Calculated properties

Calculations on a Ga dangling bond with two As and one O back-bond near the Al2O3/cation-terminated In0.5Ga0.5As(001) interface (0.5 Å into the In0.5Ga0.5As from interface 2, the lower cation-terminated (001) face of In0.5Ga0.5As against Al2O3, total charge 0, reaction: Ga-H + H′2 → Ga-H′ + HH′) with r2SCAN (remark: one path at one site in one model; the reactants have a lower arrangement; not checked against measurements) yield a forward barrier of 0.22 eV and a reaction energy (final less initial state) of -0.49 eV.